Q: What does GGA-PBEsol give for a single Ti adatom at an A step (with a square microfacet) of Mg(0001) (remark: the adatom is metastable, as it's lower once it enters or rearranges the surface)?
A: The energy change for attachment to the step from the lower terrace, relative to the terrace site is -0.919 eV.

Q: What does r²SCAN+rVV10 give for an isolated Pt adatom at the B-type step (triangular microfacet) on Ru(0001) (remark: the program warned about an electronic state; the slab's magnetism may be an artefact)?
A: The energy change for attachment to the step from the lower terrace, relative to the terrace site is -0.796 eV.

Q: What does GGA-PBEsol give for a single In adatom at an A step (with a square microfacet) of Os(0001)?
A: The energy change for attachment to the step from the lower terrace, relative to the terrace site is -1.126 eV.

Q: What does r²SCAN+rVV10 give for a stepped V(110) surface with a single Zn adatom at a close-packed step (remark: the program warned about an electronic state)?
A: The energy change for attachment to the step from the lower terrace, relative to the terrace site is -0.146 eV.

Q: What does r²SCAN+rVV10 give for a stepped Rh(100) surface with a single Fe adatom at a close-packed step (remark: the program warned about an electronic state; the slab's magnetism may be an artefact)?
A: The energy change for attachment to the step from the lower terrace, relative to the terrace site is -0.322 eV.

Task: estimate the r²SCAN+rVV10 result for a single Zr adatom at a close-packed step of fcc Co(100).
Answer: energy change for attachment to the step from the lower terrace, relative to the terrace site -0.891 eV